r²SCAN run on orthorhombic Al3Mo3NbTi (space group Pmm2), [100], [001] shear strain component = +4.5% finished: theoretical band gap E_g = 0.00 eV
r²SCAN+SOC run on cubic CaF6Ti (space group Fm-3m) finished: theoretical band gap E_g = 5.34 eV
vdW-DF run on tetragonal F5Nb (space group P4/n), under 3 GPa finished: theoretical band gap E_g = 4.59 eV
r²SCANh run on Ag15P4S16Cl3 (space group I-43d), -3% biaxial strain in the (110) plane (remark: doubtful: the k-points may have missed a band edge, or a crossing of bands) finished: theoretical band gap E_g = 2.51 eV
HSE03 run on orthorhombic Li2MgS4Si (space group Aem2) finished: theoretical band gap E_g = 0.63 eV
HSE06+D3(BJ) run on rhombohedral MoNbS4 (space group R3m), [11-20], [1-100] shear strain component = +3% finished: theoretical band gap E_g = 0.00 eV
DFT-LDA run on tetragonal GeSU (space group I4/mmm) finished: theoretical band gap E_g = 0.00 eV
HSE run on orthorhombic AlBaCa2 (space group Cmcm) finished: theoretical band gap E_g = 0.00 eV